Computed values

- Al₂Ni (001) surface in Immm, 12.0 Å thick film: PBE surface energy γ 1.56 J/m2